Calculated properties

| Crystal | Symmetry | System | Theory | Remark | Result | measured |
|---|---|---|---|---|---|---|
| Si$_3$C | P$\bar{1}$ | O$_\text{C}$ defect, 1 in 8 | r²SCAN | - | density of states within about 0.4 eV of the Fermi level 0.073 states/eV per atom | - |
| (11$\bar{2}$0)-oriented SnGe$_4$SeTe$_4$ surface | R3m | 8.4 Å film | r²SCAN | - | electron affinity 4.1 eV | - |
| Ge$_3$C$_2$S$_2$ | P3 | V$_\text{Ge}^{×}$ defect (3-fold site), 28-atom cell, from the pure elements | GGA-PBEsol | doubtful: the cells may differ in a second way, such as a distortion that only some of them made, so their differences needn't come from the stated change | formation energy 1.4 eV | - |
| In$_2$MnFeO$_6$ | P$\bar{6}$m2 | V$_\text{O}^{×}$ defect (next to 3 Fe), 30-atom cell | GGA-PBE | not the ground state | density of states within about 0.4 eV of the Fermi level 0.281 states/eV per atom; spin polarisation near the Fermi level 0.64 %; net spin moment of the cell 22.77 μB; largest spin moment on one atom 3.149 μB | - |
| Mo3VS7Se | P3m1 | - | DFT-LDA | doubtful: it includes the strain energy of another functional's geometry | formation energy -1.0 eV/atom | - |
| InPN$_2$ | P3m1 | isolated sheet, 1 layer | PBE+D3(BJ) | - | formation energy 0.3 eV/atom | - |
| RuO$_2$ | - | (100) surface slab, about 9 Å thick, with Se for the outermost O | r2SCAN+rVV10 | - | density of states within about 0.2 eV of the Fermi level 0.537 states/eV per atom | - |
| zinc-blende SnC | F-43m | (110) surface, 8.9 Å film, hydrogen-capped | GGA-PBEsol | - | computed smallest direct gap 1.816 eV | - |
| InGa$_5$P$_3$As$_3$ | Cm | S$_\text{P}$ defect (site 2 of 3), 11.1% S | GGA-PBEsol | - | computed widest gap near the Fermi level 0.546 eV; computed gap between filled and empty levels 0.000 eV | - |
| (010)-oriented NbW surface | Cmme | 6.8 Å film | GGA-PBEsol | - | mean distance to the nearest neighbour 2.727 Å; distance between the film's outermost nuclei 4.592 Å; shortest distance between two atoms 2.686 Å | - |
| diamond-cubic Ge | Fd-3m | neutral H interstitial, 32-atom cell | optB88-vdW | - | density of states within about 0.4 eV of the Fermi level 0.130 states/eV per atom | - |
| Au4Ag | R-3m | - | GGA-PBEsol | - | density of states within about 0.2 eV of the Fermi level 0.271 states/eV per atom | - |
| K2O6BrCl | R3m | - | GGA-PBEsol | - | bulk modulus 17 GPa | - |
| Zn2SeTe | R3m | neutral Te-on-Se antisite, under +0.5% of biaxial strain in the (0001) plane ({111} on the underlying cubic axes), 28-atom cell | GGA-PBEsol | - | computed widest gap near the Fermi level 0.663 eV; computed gap between filled and empty levels 0.663 eV | undoped ZnSe0.5Te0.5 (alloy, F-43m): band gap = 2.12 eV |
| NiPS$_4$ | C2/m | isolated sheet, 1 layer | r2SCAN+rVV10 | - | net magnetic moment 0.2 μB/atom | - |
| AgCuAl | - | (100) surface slab, about 8 Å thick, with Ni for the outermost Ag | DFT-LDA | doubtful | density of states within about 0.2 eV of the Fermi level 0.404 states/eV per atom | - |